Computed values

Task: estimate the r2SCAN meta-GGA result for a (121)-oriented orthorhombic Nd₃Ag₄Sn₄ surface (Immm).
Answer: adsorption energy of H by r2SCAN -0.24 eV, adsorption energy of Cl by r2SCAN -1.95 eV and adsorption energy of H less that of Cl by r2SCAN 1.71 eV

Q: What does r2SCAN meta-GGA give for a (001)-oriented orthorhombic ZrNbB₂ surface (Amm2)?
A: The adsorption energy of H by r2SCAN is -1.02 eV.

Q: What does r2SCAN meta-GGA give for a (112)-oriented orthorhombic ScCo₂GeC surface (Cmcm)?
A: The adsorption energy of H by r2SCAN is -1.021 eV, the adsorption energy of CO by r2SCAN is -2.56 eV and the adsorption energy of H less that of CO by r2SCAN is 1.54 eV.

Task: estimate the r2SCAN meta-GGA result for a (001)-oriented orthorhombic TaPd₂Cu surface (Pmmn).
Answer: adsorption energy of H by r2SCAN -0.38 eV, adsorption energy of OH by r2SCAN -1.097 eV and adsorption energy of H less that of OH by r2SCAN 0.72 eV

Task: estimate the r2SCAN meta-GGA result for a (0001)-oriented CdI2-type ZrTe₂ surface.
Answer: adsorption energy of H by r2SCAN 0.95 eV

Task: estimate the r2SCAN meta-GGA result for the (001) surface of MgZr2Cu (P4/mmm) (slab: large).
Answer: adsorption energy of H by r2SCAN -0.892 eV

Task: estimate the r2SCAN meta-GGA result for a (0001)-oriented hcp Mg surface.
Answer: adsorption energy of H by r2SCAN -0.13 eV, adsorption energy of Cl by r2SCAN -1.91 eV and adsorption energy of H less that of Cl by r2SCAN 1.78 eV

Task: estimate the r2SCAN meta-GGA result for the (110) surface of ScCoNiSn (F-43m).
Answer: adsorption energy of H by r2SCAN -1.01 eV, adsorption energy of S by r2SCAN -3.23 eV and adsorption energy of H less that of S by r2SCAN 2.21 eV

Q: What does r2SCAN meta-GGA give for a (111)-oriented cubic CuPd₅Se₈ surface (F-43m)?
A: The adsorption energy of H by r2SCAN is -0.23 eV, the adsorption energy of OOH by r2SCAN is 3.805 eV and the adsorption energy of H less that of OOH by r2SCAN is -4.04 eV.

Task: estimate the r2SCAN meta-GGA result for a (0001)-oriented hexagonal Cu₂Ag₃Al surface (P-62m) (slab: large).
Answer: adsorption energy of H by r2SCAN -0.22 eV, adsorption energy of S by r2SCAN -1.77 eV and adsorption energy of H less that of S by r2SCAN 1.56 eV

Q: What does r2SCAN meta-GGA give for Hf3C2 (Fddd)?
A: The adsorption energy of H by r2SCAN is -0.877 eV.

Task: estimate the r2SCAN meta-GGA result for a (30-31)-oriented hexagonal Ti₃Se₃S surface (P6₃/m).
Answer: adsorption energy of H by r2SCAN -0.45 eV, adsorption energy of N by r2SCAN -0.89 eV and adsorption energy of H less that of N by r2SCAN 0.44 eV

Task: estimate the r2SCAN meta-GGA result for the (0001) surface of ZrTa2B6 (P6/mmm) (slab: large).
Answer: adsorption energy of H by r2SCAN -1.14 eV, adsorption energy of OH by r2SCAN -2.203 eV and adsorption energy of H less that of OH by r2SCAN 1.07 eV

Task: estimate the r2SCAN meta-GGA result for the (001) surface of Zr2GaSb3 (P-4m2).
Answer: adsorption energy of H by r2SCAN 0.01 eV

Task: estimate the r2SCAN meta-GGA result for a (0001)-oriented hexagonal Zr₂Fe₃Ge surface (P6₃/mmc).
Answer: adsorption energy of H by r2SCAN -0.87 eV, adsorption energy of O by r2SCAN -2.27 eV and adsorption energy of H less that of O by r2SCAN 1.41 eV

Q: What does r2SCAN meta-GGA give for the (112) surface of CuSbAs2 (I-42d)?
A: The adsorption energy of H by r2SCAN is -0.546 eV.